1. gaseous NbO2F, name: fluorodioxoniobium: G0W0@ωB97X-D3(BJ)//ωB97X-D3(BJ) (remark: not checked against measurements) BE of occupied level 7 (levels counted from the highest, degeneracies grouped) 15.3 eV, BE of occupied level 8 (levels counted from the highest, degeneracies grouped) 15.9 eV, BE of occupied level 9 (levels counted from the highest, degeneracies grouped) 27.5 eV, BE of occupied level 10 (levels counted from the highest, degeneracies grouped) 35.7 eV
2. gas-phase dissociative ionization e⁻ + Ni(OH)(dmamp) → Ni(OH)⁺ + dmamp + 2 e⁻, dmamp: 1-dimethylamino-2-methyl-2-propoxo: PBE0-D3(BJ)//ωB97X-D3(BJ) (remark: not checked against measurements) thermodynamic threshold energy at 0 K 12.63 eV